First-principles data

MnCoNi<sub>10</sub> (C2/m); AM05; computed E<sub>gap</sub>: 0.00 eV